Simulation summary

Q: What does PBEsol give for a Ge substitutional on Al in AlAg2Ca5 (#69) (site fraction 1/4)?
A: The density of states within about 0.4 eV of the Fermi level is 0.695 states/eV per atom.

Task: estimate the optB88-vdW result for a Hg substitutional on Zn in Zn2TiMg (#123) (site fraction 1/16).
Answer: density of states within about 0.4 eV of the Fermi level 0.601 states/eV per atom

Task: estimate the rVV10 result for Sb substituting for Nb in 1T-NbSe2 (P-3m1) (1 in 9).
Answer: density of states within about 0.4 eV of the Fermi level 0.530 states/eV per atom

Q: What does LDA give for a neutral Hf self-interstitial in GaHf4AsN2 (#187) (32 atoms/cell)?
A: The density of states within about 0.4 eV of the Fermi level is 0.367 states/eV per atom.

Q: What does PBEsol give for Ca3Pt6B2Si (C2/m)?
A: The density of states within about 0.4 eV of the Fermi level is 0.338 states/eV per atom.

Q: What does vdW-DF give for a neutral missing N atom in Ga2Ti3N (#213) (24 atoms/cell)?
A: The density of states within about 0.4 eV of the Fermi level is 0.822 states/eV per atom.

Task: estimate the PBEsol result for Co4Ni3Ag (P2/m).
Answer: density of states within about 0.4 eV of the Fermi level 1.137 states/eV per atom, spin polarisation near the Fermi level -70.10 % and largest spin moment on one atom 1.760 μB

Q: What does PBEsol give for a neutral missing Cu atom in CuZr4P (#124) (24 atoms/cell)?
A: The density of states within about 0.4 eV of the Fermi level is 0.906 states/eV per atom.

Task: estimate the optB88-vdW result for Sc10Sb3Te3 (#189).
Answer: density of states within about 0.4 eV of the Fermi level 0.852 states/eV per atom

Task: estimate the SOGGA result for In3GaZn8La3 (#1) (closely spaced dopants).
Answer: density of states within about 0.4 eV of the Fermi level 0.427 states/eV per atom

Task: estimate the r2SCAN result for Ag3Rh2Mg4 (#164).
Answer: density of states within about 0.4 eV of the Fermi level 0.292 states/eV per atom

Task: estimate the optB88-vdW result for an Au substitutional on Zn (site 4 of 5) in AlZn7Ba2 (#115) (7.14% Au-doped).
Answer: density of states within about 0.4 eV of the Fermi level 0.600 states/eV per atom

Q: What does r2SCAN give for a neutral Ge vacancy (next to 2 Ge, 1 Mo and 5 Pt) in MoPt2Ge3 (Pmc21) (24-atom cell)?
A: The density of states within about 0.4 eV of the Fermi level is 0.335 states/eV per atom.

Task: estimate the PBEsol result for a neutral missing In atom in InPd3Ba2 (#166) (24 atoms/cell).
Answer: density of states within about 0.4 eV of the Fermi level 0.468 states/eV per atom

Q: What does r2SCAN give for a Sc substitutional on Hf in C14 Fe2Hf (#194) (site fraction 1/12)?
A: The density of states within about 0.4 eV of the Fermi level is 0.495 states/eV per atom, the spin polarisation near the Fermi level is -2.30 %, the net spin moment of the cell is 41.76 μB and the largest spin moment on one atom is 2.322 μB.

Task: estimate the HSE06 result for a neutral Pt-on-vanadium antisite in a sheet of V2PtTe6 (27 atoms/cell).
Answer: density of states within about 0.4 eV of the Fermi level 0.167 states/eV per atom, spin polarisation near the Fermi level -7.48 % and largest spin moment on one atom 1.950 μB

Q: What does PBEsol give for a vanadium substitutional on Sc in rock-salt scandium monosulphide (site fraction 1/16)?
A: The density of states within about 0.4 eV of the Fermi level is 0.563 states/eV per atom, the spin polarisation near the Fermi level is 5.44 %, the net spin moment of the cell is 2.253 μB and the largest spin moment on one atom is 2.131 μB.

Task: estimate the HSE03 result for Rh5PdMo3Zr9 (#149) (dopants far apart).
Answer: density of states within about 0.4 eV of the Fermi level 0.483 states/eV per atom

Task: estimate the HSE06 result for Cu3ZnAl2 (Imma).
Answer: density of states within about 0.4 eV of the Fermi level 0.141 states/eV per atom

Q: What does HSE06 give for a Co substitutional on Zn in ZnTi2N (#194) (site fraction 1/8)?
A: The density of states within about 0.4 eV of the Fermi level is 0.352 states/eV per atom, the spin polarisation near the Fermi level is 1.05 %, the net spin moment of the cell is 2.132 μB and the largest spin moment on one atom is 2.373 μB.

Q: What does PBEsol give for a neutral Al interstitial in Ba4ZnAl (P4/mmm) (24-atom cell)?
A: The density of states within about 0.4 eV of the Fermi level is 0.940 states/eV per atom.

Q: What does PBEsol give for a neutral Al vacancy (site 2 of 2) in Ti2TaRu6Al3 (P-3m1) (36-atom cell)?
A: The density of states within about 0.4 eV of the Fermi level is 0.754 states/eV per atom.

Q: What does r2SCAN-L give for a Hg substitutional on In in In2MnTi6 (#189) (site fraction 1/6)?
A: The density of states within about 0.4 eV of the Fermi level is 1.171 states/eV per atom.

Q: What does r2SCAN give for L12 GaFe3?
A: The density of states within about 0.4 eV of the Fermi level is 0.461 states/eV per atom, the spin polarisation near the Fermi level is -45.45 %, the shear modulus (Hill average) is 60.97 GPa, the Young's modulus (Hill average) is 163.4 GPa, the elastic constant C11 is 194.2 GPa and the elastic constant C12 is 158.6 GPa.

Q: What does HSE06+D3(BJ) give for a neutral missing Zr atom (site 1 of 2) in PtZr2HfTe8 (#156) (36 atoms/cell)?
A: The density of states within about 0.4 eV of the Fermi level is 0.299 states/eV per atom.

Q: What does OFR2 give for a neutral missing Se atom (site 3 of 3) in PtTaSSe3 (#156) (24 atoms/cell)?
A: The density of states within about 0.4 eV of the Fermi level is 0.411 states/eV per atom.

Q: What does HSE06 give for a neutral missing Pt atom (site 2 of 2) in NiPt4RuGe4 (#38) (30 atoms/cell)?
A: The density of states within about 0.4 eV of the Fermi level is 0.354 states/eV per atom.

Task: estimate the r2SCAN+D3(BJ) result for a neutral missing Au atom in GaAu2MgBa (#119) (25 atoms/cell).
Answer: density of states within about 0.4 eV of the Fermi level 0.511 states/eV per atom

Task: estimate the HSE06 result for Ru substituting for Mg in AlB2-type MgB2 (P6/mmm) (1 in 18).
Answer: density of states within about 0.4 eV of the Fermi level 0.190 states/eV per atom

Q: What does LDA give for a neutral missing Al atom (10-fold site) in Al8Ni4Ca (#12) (26 atoms/cell)?
A: The density of states within about 0.4 eV of the Fermi level is 0.434 states/eV per atom.

Task: estimate the PBEsol result for Al2InNAs2 (#8).
Answer: density of states within about 0.4 eV of the Fermi level 0.095 states/eV per atom

Task: estimate the PBEsol result for Al3Ni5 (#65).
Answer: density of states within about 0.4 eV of the Fermi level 0.457 states/eV per atom